Simulation summary

Q: What does PW91 give for LuO6ScY2 [No. 146] (remark: doubtful: it includes the strain energy of another functional's geometry)?
A: The ΔEf is -3.58 eV atom⁻¹.

Q: What does DFT (PBE) give for AlInN2 [No. 166]?
A: The ΔEf is -0.28 eV atom⁻¹.

Q: What does MACE-MPA-0 (machine-learned potential) give for Pb8S3SeTe4 [No. 166]?
A: The ΔEf is -0.48 eV atom⁻¹.

Task: estimate the PBE+D3(BJ) result for CuGaI4 [No. 12].
Answer: ΔEf -0.53 eV atom⁻¹

Task: estimate the DFT (PBE) result for Mo2W [No. 69] (remark: doubtful: it includes the strain energy of another functional's geometry).
Answer: ΔEf 0.01 eV atom⁻¹

Q: What does MACE-MPA-0 (machine-learned potential) give for Ge2Hf3O16Si2Sn [No. 25]?
A: The ΔEf is -2.65 eV atom⁻¹.

Q: What does r2SCAN+D4 give for a two-dimensional crystal of AgBiClP [No. 160] (1-layer-thick film) (remark: doubtful: it includes the strain energy of another functional's geometry)?
A: The ΔEf is -0.13 eV atom⁻¹.

Q: What does DFT (PBEsol) give for Ag4Cs3KO4 [No. 44]?
A: The ΔEf is -0.78 eV atom⁻¹.